DFT results

* Mo₃S₄Te₂, two-dimensional crystal, -1.6% uniaxial strain along the shortest lattice vector: GGA-PBEsol (remark: doubtful) electron affinity 3.4 eV
* MnBi₂S₄, two-dimensional crystal: GGA-PBEsol electron affinity 4.7 eV
* yttrium oxybromide (YOBr), two-dimensional crystal: LDA electron affinity 2.9 eV
* germanium selenide (GeSe), two-dimensional crystal, under an in-plane biaxial strain of +0.75%: r2SCAN+rVV10 electron affinity 4.3 eV
* arsenic trioxide (As₂O₃), two-dimensional crystal: PBEsol+D3 electron affinity 1.9 eV
* BiSbSeTe2, sheet: HSE (remark: doubtful) electron affinity 4.8 eV
* ScSbSeSTe, sheet, -1% biaxial strain in its plane: LDA (remark: doubtful) electron affinity 5.0 eV
* HfSSe, sheet: GGA-PBEsol electron affinity 5.1 eV
* HfZrSe₄, two-dimensional crystal, +2.4% in-plane uniaxial strain perpendicular to the shortest lattice vector, other dimensions fixed: GGA-PBEsol electron affinity 5.1 eV
* InGaSe₂, two-dimensional crystal, using the InGaS₂ cell parameters: GGA-PBEsol (remark: doubtful) electron affinity 3.9 eV
* SnSSe, two-dimensional crystal, under an in-plane biaxial strain of -1%: HSE06@PBE (remark: doubtful) electron affinity 5.1 eV
* WRe₂S₃Se₃, two-dimensional crystal: r²SCAN (remark: doubtful) electron affinity 4.3 eV
* HfSnSeS₃, two-dimensional crystal, uniaxial strain ε_yy = -1.6%, y in-plane and ⊥ shortest lattice vector: HSE electron affinity 6.0 eV
* GeSc2Te4, sheet, +2.4% uniaxial strain along a shortest lattice vector, other dimensions held: WC electron affinity 4.6 eV
* SbNbC₂, two-dimensional crystal, uniaxial strain ε_yy = -2.4%, y in-plane and ⊥ shortest lattice vector: GGA-PBEsol (remark: doubtful) electron affinity 5.2 eV
* tungsten ditelluride (WTe₂), two-dimensional crystal: GGA-PBE electron affinity 3.6 eV
* HfZrN2Cl2, sheet: GGA-PBE (remark: doubtful) electron affinity 4.7 eV
* ZnSc₂Se₄, two-dimensional crystal: GGA-PBE electron affinity 4.4 eV
* MnBiSbTe₄, two-dimensional crystal, under an in-plane biaxial strain of +1.2%: HSE electron affinity 4.1 eV
* WMoS₄, two-dimensional crystal: HSE06@PBE electron affinity 3.7 eV
* GeSb₂Se₂Te₂, two-dimensional crystal: rev-vdW-DF2 (remark: doubtful) electron affinity 5.1 eV
* Sn₂BiNbO₆, two-dimensional crystal, under an in-plane biaxial strain of +0.8%: HSE electron affinity 2.4 eV
* Hf₃Zr₂S₁₀, two-dimensional crystal, +0.5% uniaxial strain along the shortest lattice vector: RPBE electron affinity 5.1 eV
* TiSeTe, two-dimensional crystal: r²SCAN (remark: doubtful) electron affinity 5.1 eV